When AlMe2(OiPr) adsorbed on α-quartz SiO2(0001) with 9.7 geminal silanols per nm² (coverage 0.70 per nm², intact) is calculated with RPBE-D3//r2SCAN+rVV10 (remark: the same calculation in r2SCAN+rVV10 missed its lab check; counts from the monomer, though the vapour can be largely dimers), the E_ads (negative for stable adsorption) is -1.19 eV. We ran r2SCAN+rVV10 on the fcc Rh(111) / one sheet of 2H-MoS2 / fcc Rh(111) junction (listed from the bottom up, matched at 4:3:4 surface cells, strained by up to 1.3%, each crystal's close-packed rows turned from the last one's by 30° then 30°, the two leads twinned, taking the sheet's zigzag rows) (remark: an idealized interface) and found that its interlayer spacing (between the 2H-MoS2 and the upper Rh) is 2.21 Å, its shortest S-Rh distance (between the 2H-MoS2 and the upper Rh) is 2.32 Å and its shortest Mo-Rh distance (between the 2H-MoS2 and the upper Rh) is 3.79 Å. When the reaction RuOF4(g) + 1/2 chd(g) → Ru(s) + 1/3 C6H6(g) + CF2O(g) + 2 HF(g) (chd: 1,3-cyclohexadiene) is calculated with RPBE//rev-vdW-DF2 (remark: this method missed its lab check, putting depositions too far uphill), the ΔE_rxn (electronic) is -2.89 eV, the ΔG_rxn (200 °C, each gas at 1 bar) is -4.14 eV, the ΔG_rxn (300 °C, each gas at 1 bar) is -4.38 eV and the ΔG_rxn (400 °C, each gas at 1 bar) is -4.63 eV. We ran PBE0-D3(BJ) on gaseous SiF3(NHEt) and found that its Si-F internuclear separation (center-ligand) is 1.575 angstrom, its Si-N internuclear separation (center-ligand) is 1.669 angstrom, its intrinsic atomic orbital charge on the central Si is 1.99 e and its QTAIM atomic charge q(Si) at the central atom is 3.29 e. We ran DD-PBE0 on nitrogen incorporated in place of oxygen in an amorphous oxide of In, Ga and Zn in the atomic ratio 10:1:1 (at E_F = E_CBM, against ½N2 and ½O2) (remark: a learned potential made the glass; not checked against measurements, and a related check on crystals missed) and found that its σ(E_f) over sites, q = +1 is 0.42 eV and its σ(E_f) over sites, q = -1 is 0.31 eV. We ran harmonic transition-state theory on RPBE//rev-vdW-DF2 on Mo((CH3)3CN)Cl2* → MoCl2* + (CH3)3CN* on Mo(110) and found that its log10 k_b (s⁻¹ per site, unit coverages) at 300 °C is -2.8. We ran HISS on H_i in a-Ga-Zn-O (Ga:Zn = 2:1) (S5 (168-atom structural model)) (remark: a learned potential made the glass; the activation energy is too high, to judge by measurements) and found that its E_m (long-range, from the deepest site), q = +1 is 1.33 eV. We ran transition-state theory on optB88-vdW//r2SCAN+rVV10 on the reaction [C4H4N]* + HfCl4 → Cl* + [C4H4N]HfCl3 at a full inhibitor layer of pyrrole (bound by pyrrole + OH* → C4H4N* + H2O; 3.3 per nm²), less one molecule per cell, on a-HfO2 slab with 6.7 surface OH per nm² (1.19 nm² supercell, gas pressure 10 Pa) (remark: not checked against measurements; from a constrained structure, not a true saddle; in the adsorbed product the ligand only bridges to the surface; one patch of a glass that a learned potential made; the products lie above the transition state; the separated products may be too high; with estimated vibrations) and found that its log10(r_net / s⁻¹) per site at 150 °C, competing reactions neglected is -7.0, its log10(r_net / s⁻¹) per site at 250 °C, competing reactions neglected is -2.1 and its log10(r_net / s⁻¹) per site at 350 °C, competing reactions neglected is 1.1. We ran HSE on a vacant Zr site (VZr) in zircon-type ZrSiO4 (global-minimum configuration found for each charge state) (remark: a doubtful state; not checked against measurements) and found that its change in defect formation energy at -1.5% volumetric strain under hydrostatic deformation, charge state -4, Fermi level at the VBM is 283 meV, its change in defect formation energy at +1.5% volumetric strain under hydrostatic deformation, charge state -4, Fermi level at the VBM is -328 meV, its change in defect formation energy at -2% biaxial strain in the (001) plane for charge state -4, with the Fermi level at the VBM is 238 meV, its change in defect formation energy at +2% biaxial strain in the (001) plane for charge state -4, with the Fermi level at the VBM is -513 meV, its E_form(ε = -1%) − E_form(ε = 0), uniaxial σ ∥ [100], q = -4, E_F = E_V, lowest-energy orientation is 71 meV and its E_form(ε = +1%) − E_form(ε = 0), uniaxial σ ∥ [100], q = -4, E_F = E_V, lowest-energy orientation is -108 meV. We ran scalar-relativistic PBE0 on the Y + Zr system (two neutral atoms in free space) (lowest-energy state found, with respect to the isolated atoms) (remark: not checked against measurements) and found that its energy relative to the separated atoms at R = 1.3 Å is 54.72 eV, its energy relative to the separated atoms at R = 1.4 Å is 35.07 eV, its energy relative to the separated atoms at R = 1.5 Å is 22.04 eV, its energy relative to the separated atoms at R = 1.6 Å is 13.35 eV, its energy relative to the separated atoms at R = 1.8 Å is 3.699 eV and its energy relative to the separated atoms at R = 2 Å is 0.016 eV. We ran a collision-limit estimate on CCSD(T)//PBE0-D3(BJ) on the gas-phase reaction Ba(OtBu)2 → Ba(OtBu) + OtBu (remark: not checked against measurements) and found that its upper-limit estimate of log10(k_∞ / s⁻¹) at T = 200 °C is -25.7, its upper-limit estimate of log10(k_∞ / s⁻¹) at T = 300 °C is -18.1 and its upper-limit estimate of log10(k_∞ / s⁻¹) at T = 400 °C is -12.7. When (Al, F) co-doped rutile TiO2 with 1 Al replacing Ti and 1 F replacing O in 8 formula units ((110) film strained to lattice-match MoO2, minimum-energy configuration among those sampled, P1 space group) is calculated with LDA (remark: not checked against measurements), the total-energy difference (strained minus stress-free cell) is 169.2 meV per formula unit, the average in-plane stress (tensile positive) is -4.2 GPa, the in-plane epitaxial strain applied through basal lattice constant a (positive for tension) is 6.11 % and the in-plane strain imposed via lattice parameter c (positive = tensile) is -5.37 %. We ran HSE on Ni5Al3 (Cmmm) (with lattice parameters ordered a < b) (remark: not checked against measurements; this method has a lower state, which isn't used) and found that its resistivity–mean free path product for transport along a, constant-λ approximation is 10.1 ×10⁻¹⁶ Ω m², its ρλ along the b axis at constant λ is 18.2 ×10⁻¹⁶ Ω m², its c-axis ρ₀λ figure of merit in the constant-mean-free-path approximation is 12.4 ×10⁻¹⁶ Ω m² and its orientation-averaged ρ₀λ figure of merit in the constant-mean-free-path approximation is 12.8 ×10⁻¹⁶ Ω m². When the gas-phase dissociative electron attachment e⁻ + NiCpH → NiCp⁻ + H is calculated with r2SCAN-D4//ωB97X-D3(BJ) (remark: not checked against measurements; a ground state's spin is unsure), the thermochemical threshold E_th(0 K) is 2.23 eV. When aqueous-phase scission of the germanium–silicon bond in GeHF2-SiH3 (a molecular model for SiGe) by the F⁻ ion (associative attack at 1 molar etchant, with 3 more water molecules included explicitly) is calculated with r2SCAN-D4/SMD//B3LYP-D4 (remark: this method missed its lab check), the ΔG(isolated reactants → TS4 with 2 H transfers) at 25 °C is 114.4 kJ mol⁻¹ and the G_rel of the product complex (25 °C, reference: infinitely separated reactants) is -29.2 kJ mol⁻¹. When an H atom (neighbours Zn at 1.62 Å (which has 4 O), Zn at 1.69 Å (3 O); nearest O at 2.20 and 2.65 Å) at interstitial H (charge 0; as H on metal; nearest metals Zn at 1.6 Å, Zn at 1.7 Å, Ga at 2.6 Å, Zn at 2.7 Å and Zn at 2.9 Å) in amorphous Ga-Zn oxide (Ga:Zn = 1:2) is calculated with r²SCAN (remark: a learned potential made the glass; the structure isn't a minimum in HSE06; this form is never the stable one in HSE06), the Fermi contact term of the ¹H hyperfine interaction is 284 MHz, the ¹H HFCC (smallest-magnitude principal component) is 283 MHz, the ¹H hyperfine coupling tensor principal component (intermediate in magnitude) is 284 MHz and the principal ¹H hyperfine coupling constant of greatest magnitude is 286 MHz. We ran r2SCAN-D4 on a saddle from the learned potential OrbMol-v2 on the gas-phase proton-transfer reaction TaI5 + HCOOH → Ta(HCOO)I4 + HI (remark: not checked against measurements; DFT didn't confirm this saddle) and found that its saddle-point electronic energy on the singlet PES relative to the reactant asymptote is -13.9 kJ mol⁻¹. When the etch step (*C)3SiH + HCl(g) → (*C)2SiHCl + *CH (HCl breaking the Si-C back bond) on H-terminated 4H-SiC(0001) (one H per surface Si atom) (cell area 0.98 nm²) is calculated with transition-state theory on RPBE//r2SCAN+rVV10 (remark: r2SCAN+rVV10 missed its lab check on barriers; on the hexagonally stacked one of this polytype's two terraces), the log base 10 of the number of barrier crossings per second per open site from the gas at 25 °C and 1 Torr is -47.9, the log base 10 of the number of barrier crossings per second per open site from the gas at 250 °C and 1 Torr is -26.2 and the log base 10 of the number of barrier crossings per second per open site from the gas at 600 °C and 1 Torr is -14.5. When a surface O atom (bonded to 2 H and Al; donating an H bond to Cl; 0.1 Å below the adsorbate-free surface's top heavy atom) beside reacted SiMeCl3 (split into CH3Cl2Si (on O) and Cl (with no bond to the surface)) on amorphous Al2O3 surface with OH at an areal density of 7.2 nm⁻² (at a coverage of 0.90/nm²) is calculated with PBEsol ΔSCF on r2SCAN+rVV10 geometries (remark: its lab check passed, but had no case like this; one small patch, and a learned potential made the glass; the surface is metastable, as it has a lower form; other products may be lower), the O 1s core-electron binding energy (CEBE) from the adsorbate-free substrate's vacuum level on a scale anchored to one measured line is 539.30 eV and the O 1s CLS relative to the substrate component is 3.25 eV. We ran optB88-vdW//rev-vdW-DF2 on the reaction CH3CCN(CH3)CH3* → N(CH3)2* + CH3CC* on Al/Ni-terminated NiAl(110) (remark: not checked against measurements) and found that its energy of reaction with all species adsorbed separately is -0.03 eV. When an adlayer of chd on Rh(111) (1.57 nm² cell, chd: 1,3-cyclohexadiene) is calculated with optB88-vdW//rev-vdW-DF2 (remark: not checked against measurements; at best metastable in rev-vdW-DF2; a forced packing, past saturation), the ΔE_ads per adsorbate (mean, 4.5 nm^-2, negative = exothermic) is -0.65 eV. When W (Im-3m) (in compression along [100], other stresses relaxed) is calculated with r²SCAN, the d(W–W) of the most stretched bond at a compressive strain of 10% is 3.275 angstrom, the d(W–W) of the most stretched bond at a compressive strain of 10.9% is 3.293 angstrom, the d(W–W) of the most stretched bond at a compressive strain of 12% is 3.318 angstrom and the d(W–W) of the most stretched bond at a compressive strain of 14% is 3.392 angstrom. When an O atom (bonded to 2 Ga and 1 Zn; 3.27 Å from the defect) at interstitial H (charge -1; as a hydroxyl; nearest metals Ga at 2.4 Å, Ga at 2.4 Å, Ga at 2.5 Å, In at 2.7 Å and In at 2.9 Å) in non-crystalline In–Ga–Zn oxide with [In]:[Ga]:[Zn] = 1:4:1 is calculated with HSE06 on r2SCAN geometries (remark: such values missed their lab check; a learned potential made the glass; metals trap two of the electrons, and in HSE06 such forms are almost never as stable as charge +1; includes a lasting rearrangement of the glass), the ¹⁷O quadrupole coupling C_Q (eQV_zz/h) is 5.29 MHz. When near-interface V_O in a HfO2/SiO2/Si(001) heterostructure (1.1 Å into the amorphous HfO2 from interface 2, the first interface of SiO2 with HfO2, at a site bonded to 3 Hf, Fermi level at the VBM of Si, against O2 molecules) is calculated with r²SCAN (remark: one site in one model; not converged with the cell's size; a lower structure may be missing; not checked against measurements), the E_form(q = +2) is 5.54 eV. We ran DD-r2SCAN on Zr-site Si (SiZr) in m-ZrO2 (M_tot = 1 μ_B at q = +1, M_tot = 0 μ_B at q = 0, metastable state at q = +1) (remark: such values missed their lab check) and found that its energy of the effective phonon mode at charge +1, 1D configuration coordinate for the +1/0 transition is 36 meV, its Franck–Condon relaxation energy in charge state 0 after a vertical transition from charge state +1 is 1.54 eV, its S (q = 0, from the q = +1 geometry) is 34, its energy of the effective phonon mode at charge 0, 1D configuration coordinate for the +1/0 transition is 41 meV and its spectral width of the emission at T = 0 K (e⁻ capture, initial q = +1) is 0.65 eV. When an O atom (bonded to 3 In and 1 Zn; 2.73 Å from the defect) at interstitial H (charge +1; as a hydroxyl; nearest metals In at 2.6 Å, In at 2.7 Å, In at 2.9 Å, In at 3.0 Å and In at 3.2 Å) in amorphous In-Zn-O with In:Zn = 5:1 is calculated with r²SCAN (remark: not checked against measurements; a learned potential made the glass; without the cell's charged background, about 0.2 eV higher per unit of positive charge; with the core hole its sign may differ), the O 1s XPS binding energy shift (initial-state approximation) referenced to the mean of all O sites in the defect-free film is 0.19 eV and the O 1s BE shift (initial state only, same atom, defective minus pristine) is -0.02 eV. We ran ωB97M-V//r2SCAN+rVV10 on NH3 adsorbed on hydroxylated MgO(111), with 13.1 bridging OH per nm² (coverage 1.09 per nm², intact) (remark: not checked against measurements) and found that its E_ads (negative for stable adsorption) is -0.27 eV. When a single Pt atom adsorbed on clean GaN(10-10) (non-reacted adsorption configuration) is calculated with GGA-PBEsol (remark: the same calculation in r2SCAN+rVV10 missed its lab check; the program warned about an electronic state), the E_bind vs. free atom (> 0 if bound) is 4.23 eV. We ran dielectric-dependent range-separated hybrid r2SCAN on single Na adatom on a freestanding 1T-PtSe2 monolayer (remark: depends on the cell's size; a charge is only barely stable; such values missed their lab check) and found that its (1-/0) charge transition level above the VBM is 2.38 eV, its (1-/0) charge transition level below the CBM is 0.09 eV and its CTL (0/-1) w.r.t. vacuum is -4.06 eV. We ran HSE06 ΔSCF on r2SCAN+rVV10 geometries on a C atom (bonded to 3 H and N; one of 6 alike) of intact adsorbed SiH(NMe2)3 on InGaZnO4 (amorphous, bare surface) (at a coverage of 0.86/nm²) (remark: its lab check passed, but had no case like this; one small patch, and a learned potential made the glass; at best metastable, as a reacted form is lower; a bond of the surface opens) and found that its C 1s core-electron binding energy (CEBE) from the adsorbate-free substrate's vacuum level on a scale anchored to one measured line is 291.48 eV. We ran r2SCAN-D4//ωB97X-D3(BJ) on the gas-phase DI channel e⁻ + IrOBr2 → 2e⁻ + IrOBr⁺ + Br (remark: not checked against measurements) and found that its thermochemical threshold E_th(0 K) is 12.53 eV. When Ce-doped o-ZrO2 (Pca2₁) at 12.5% cation substitution with clustered dopants (relaxed lattice, Zr28Ce4O64 simulation cell) is calculated with GGA-PBEsol, the average low-frequency dielectric constant at constant strain is 29.7, the static relative permittivity ε_r along the long axis a at constant strain is 24.8, the clamped static relative permittivity along b is 31.3 and the ε_c at fixed strain (static, polar axis) is 33.0.